DFT results

| Formula | Symmetry | Method | Formation enthalpy [eV/atom] |
|---|---|---|---|
| Fr4ClBr3 | Pm-3m, no. 221 | vdW-DF2 | -2.01 |
| HfGeS2 | R-3m, no. 166 | rev-vdW-DF2 | -1.14 |